First-principles data

the gas-phase reaction Co(CF3)(CO)4 → Co(CF3)(CO)3 + CO by a collision-limit estimate on CCSD(T)//PBE0-D3(BJ) (remark: not checked against measurements; a ground state's spin is unsure; a large T1 diagnostic) => log10(k∞,max/s⁻¹) at 200 °C 3.9, log10(k∞,max/s⁻¹) at 300 °C 6.5, log10(k∞,max/s⁻¹) at 400 °C 8.4
amorphous indium gallium zinc oxide with an atomic ratio of In:Ga:Zn = 1:3:2, Ga atom (bonded to 5 O; 3.19 Å from the defect) at interstitial H (charge -1; as H on metal; nearest metals In at 1.8 Å, Ga at 2.7 Å, Ga at 2.7 Å, Zn at 2.8 Å and Zn at 2.9 Å) by r²SCAN (remark: not checked against measurements; a learned potential made the glass; usually not the lowest form at this charge; without the cell's charged background, about 0.2 eV higher per unit of positive charge; with the core hole its sign may differ) => initial-state ΔBE(Ga 1s) vs. the Ga mean in the defect-free film 0.07 eV, ΔE_B(Ga 1s, initial state) with respect to the same site in the defect-free cell 0.00 eV
gaseous Ta(SiCl3)Cl4, name: tetrachloro(trichlorosilyl)tantalum by ωB97X-D3(BJ) => widest angle at tantalum between Ta–Cl and Ta–Si bonds 127 degrees
Si-O cleavage by aqueous HF/H3PO4 in a Si(OSiH3)(OH)2-OSiH3 cluster representing SiO2, extra explicit H2O: 3, etchant: 1 mol/L, preassociated, mechanism: associative by LC-ωPBE-D3(BJ)/SMD//B3LYP-D4 (remark: this method missed its lab check) => Gibbs free energy of activation ΔG‡ at 25 °C for the greatest climb from the reactants or any previously reached minimum 63.0 kJ/mol, common logarithm of the transition-state theory (TST) rate per bond per second with 1 molar pre-associated etchant at 25 °C 1.8